{"formula": "Li2TaO3", "sg": "C2/m", "case": "Imm2 order", "xc": "HSE06 hybrid DFT", "theoretical band gap [eV]": 0.00}
{"formula": "Ti7Mo6", "sg": "R-3m", "xc": "RPA@r²SCAN", "heat of formation [eV atom⁻¹]": 0.04}
{"formula": "tetragonal YNbO4", "sg": "I41/a", "case": "at 8 GPa", "xc": "r2SCAN meta-GGA", "volumetric change [%]": -5.069}
{"formula": "AuSn2Bi", "sg": "P4/mmm", "xc": "DFT (PBEsol)", "heat of formation [eV atom⁻¹]": -0.05}
{"formula": "Kr", "sg": "R-3m", "xc": "r²SCAN+D3(BJ)", "remark": "doubtful: two programs disagree under rVV10", "volume [Å3/atom]": 46.3}
{"formula": "HfRuGe", "sg": "Pnma", "xc": "r2SCAN meta-GGA", "lattice parameter a [angstrom]": 6.432, "b [angstrom]": 4.136, "length of lattice vector c [angstrom]": 7.409, "density [g/cm^3]": 11.87, "average nearest-neighbor distance [angstrom]": 2.591, "minimum first-shell distance around Ru [angstrom]": 2.473}
{"formula": "Sc3Li4Si4", "sg": "Immm", "xc": "GAM", "volume [Å3/atom]": 14.9}
{"formula": "Ni5RuAl6", "sg": "Cmmm", "xc": "PET-OMat-S (machine-learned potential)", "volume [Å3/atom]": 12.3}